DFT results

a bilayer of GaSe-type Ga2SeTe (Te-Ga-Ga-Se from the bottom) on SnSe2 in AbC AbbA stacking (sites lettered from the bottom, anions in capitals, strained to a common lattice) was studied in r2SCAN+rVV10 (remark: not checked against measurements; rough, as the gap is nearly or fully closed), where its van der Waals gap (distance between facing atomic planes) equals 3.318 Å, its Δφ (electrostatic potential in vacuum, above minus below) equals -165.7 mV, its wavenumber of the rigid-layer shear mode equals 14.4 1/cm, its rigid-layer LBM frequency equals 23.6 1/cm and its areal density of electrons transferred from the bottom to the top layer equals -5.34 ×10¹² cm⁻².

Within DFT (LDA), the HfSSe/GaSe (top/bottom) heterobilayer, AbbA BcA, HfSSe layer sequence S-Hf-Se from below (sites labeled bottom to top, uppercase for anions and lowercase for cations, strained to the same lattice parameter) (remark: not checked against measurements) is found to have a van der Waals gap (distance between facing atomic planes) of 2.972 Å, a Δφ (electrostatic potential in vacuum, above minus below) of -98.8 mV, a wavenumber of the rigid-layer shear mode of 14.2 1/cm and a rigid-layer LBM frequency of 29.1 1/cm.

Within rev-vdW-DF2, a bilayer of GaSe-type Ga2SSe (S-Ga-Ga-Se from the bottom) on PtSe2 in AbC AccA stacking (sites labeled bottom to top, uppercase for anions and lowercase for cations, strained to the same lattice parameter) (remark: not checked against measurements; sensitive to the choice of valence shells) is found to have a van der Waals gap (distance between facing atomic planes) of 3.038 Å.

Within rev-vdW-DF2, a bilayer of WSSe (S-W-Se from the bottom) on WSSe (Se-W-S from the bottom) in AbA BcB stacking (under a vertical pressure of 1 GPa, sites lettered from the bottom, anions in capitals) (remark: not checked against measurements; sensitive to the choice of valence shells) is found to have a van der Waals gap (distance between facing atomic planes) of 2.898 Å.

a bilayer of PtSSe (S-Pt-Se from the bottom) on PtSSe (Se-Pt-S from the bottom) in AcB CaB stacking (stacking order: bottom → top, anions: uppercase) was studied in rev-vdW-DF2 (remark: not checked against measurements; sensitive to the choice of valence shells), where its van der Waals gap (distance between facing atomic planes) equals 2.692 Å.

a SnSSe (S-Sn-Se from the bottom) on ZrSe2 bilayer in AbC AbC stacking (sites labeled bottom to top, uppercase for anions and lowercase for cations, strained to the same lattice parameter) was studied in r2SCAN+rVV10 (remark: not checked against measurements), where its van der Waals gap (distance between facing atomic planes) equals 3.005 Å, its Δφ (electrostatic potential in vacuum, above minus below) equals 237.8 mV, its wavenumber of the rigid-layer shear mode equals 18.0 1/cm, its rigid-layer LBM frequency equals 30.5 1/cm and its areal density of electrons transferred from the bottom to the top layer equals 2.82 ×10¹² cm⁻².

a two-layer CdCl2 slab with parallel orientation and AbC-AbC stacking order (stacking order: bottom → top, anions: uppercase) was studied in DFT (LDA) (remark: not checked against measurements), where its van der Waals gap (distance between facing atomic planes) equals 2.838 Å, its wavenumber of the rigid-layer shear mode equals 16.6 1/cm and its rigid-layer LBM frequency equals 31.5 1/cm.

a heterobilayer of PtSSe over HfS2, stacked AbC AcB, with atomic planes S, Pt, Se from the bottom up in the upper layer (sites labeled bottom to top, uppercase for anions and lowercase for cations, strained to the same lattice parameter) was studied in rev-vdW-DF2 (remark: not checked against measurements; sensitive to the choice of valence shells), where its van der Waals gap (distance between facing atomic planes) equals 2.934 Å.

Within rev-vdW-DF2, a bilayer of MoSiGeN4 (N-Ge-N-Mo-N-Si-N from the bottom) on MoSiGeN4 (N-Si-N-Mo-N-Ge-N from the bottom) in AbBcBbA BaAcAaB stacking (stacking order: bottom → top, anions: uppercase) (remark: not checked against measurements) is found to have a van der Waals gap (distance between facing atomic planes) of 2.827 Å, a wavenumber of the rigid-layer shear mode of 20.3 1/cm and a rigid-layer LBM frequency of 30.9 1/cm.

Within rev-vdW-DF2, a bilayer of GaSe-type Ga2SeTe (Se-Ga-Ga-Te from the bottom) on ZrSe2 in AbC AccA stacking (sites labeled bottom to top, uppercase for anions and lowercase for cations, strained to the same lattice parameter) (remark: not checked against measurements; rough, as the gap is nearly or fully closed; sensitive to the choice of valence shells) is found to have a van der Waals gap (distance between facing atomic planes) of 3.098 Å.

Within r2SCAN+rVV10, a 180°-rotated CaBr2 homobilayer of CdI2 type in the AbC AcB stacking (stacking order: bottom → top, anions: uppercase) is found to have a van der Waals gap (distance between facing atomic planes) of 3.152 Å, a wavenumber of the rigid-layer shear mode of 15.5 1/cm and a rigid-layer LBM frequency of 29.5 1/cm.

an antiparallel bilayer of H-WTe2 on HfS2 in AbC AcA stacking (sites labeled bottom to top, uppercase for anions and lowercase for cations, strained to the same lattice parameter) was studied in DFT (LDA) (remark: not checked against measurements; rough, as the gap is nearly or fully closed), where its van der Waals gap (distance between facing atomic planes) equals 3.006 Å, its Δφ (electrostatic potential in vacuum, above minus below) equals 490.3 mV, its wavenumber of the rigid-layer shear mode equals 18.2 1/cm and its rigid-layer LBM frequency equals 31.9 1/cm.

AbA BcB-stacked H-MoSTe on MoSe2, with H-MoSTe ordered Te-Mo-S from the bottom (sites labeled bottom to top, uppercase for anions and lowercase for cations, strained to the same lattice parameter) was studied in optB86b-vdW (remark: not checked against measurements; sensitive to the choice of valence shells), where its van der Waals gap (distance between facing atomic planes) equals 3.401 Å.

Within r2SCAN+rVV10, a bilayer of HfSSe (Se-Hf-S from the bottom) on SnS2 in AbC AcB stacking (sites lettered from the bottom, anions in capitals, strained to a common lattice) (remark: not checked against measurements) is found to have a van der Waals gap (distance between facing atomic planes) of 3.166 Å, a Δφ (electrostatic potential in vacuum, above minus below) of 110.7 mV, a wavenumber of the rigid-layer shear mode of 14.0 1/cm, a rigid-layer LBM frequency of 30.0 1/cm and an areal density of electrons transferred from the bottom to the top layer of -2.35 ×10¹² cm⁻².

a bilayer of α-In2Se3-type Al2Te3 (fourfold side up) on α-In2Se3-type Al2Te3 (fourfold side down) in AbBcA BcAaB stacking (stacking order: bottom → top, anions: uppercase) was studied in rev-vdW-DF2 (remark: not checked against measurements; sensitive to the choice of valence shells), where its van der Waals gap (distance between facing atomic planes) equals 3.318 Å.